formula	space group	system	functional	remark	result
MnFeO2	I41/amd	(001) surface, 4.5 Å film	DFT-PBE	-	electronic density of states near the Fermi level (within about 0.2 eV) 0.507 states/eV per atom; spin polarization around the Fermi energy -64.89 %; max. atomic spin moment ms 4.102 μB
L11 CuNi	-	-	DFT-PBEsol	doubtful	electronic density of states near the Fermi level (within about 0.2 eV) 0.815 states/eV per atom